## ScGeSbTe₄ (#160), (0001) biaxial strain, ε = -1.5%
r2SCAN+rVV10 results
volume: 30 Å^3/atom

## YHfZr₂ (#123)
HSE06 results
Debye characteristic temperature from elastic data: 223.2 K

## SiGe (#95), uniaxial ε_[001] = +2.4%, ε⊥ = 0
PBEsol+SOC results
theoretical smallest valence-to-conduction band gap at the same k-point: 0.365 eV

## BeMgSn₂P₄ (#121)
rVV10 results
lowest zone-centre optic mode frequency (negative when imaginary): 90.37 cm-1

## WN (#194)
PBEsol results
in-plane ρλ product: 4.950 10⁻¹⁶ Ω m²
ρ0 × λ (∥ c): 8.792 10⁻¹⁶ Ω m²
ΔE relative to Cm: 130.9 meV atom⁻¹

## AgCaCoH₆ (#216)
LAK results
volume: 9 Å^3/atom

## Ta₂V₃ (#69), external pressure of 8 GPa
HSE06 results
theoretical VBM–CBM gap: 0.0 eV

## NiO₂F₂ (#2), uniaxial strain ε = +1.2% along [010]
r2SCAN+rVV10 results
theoretical VBM–CBM gap: 1.0 eV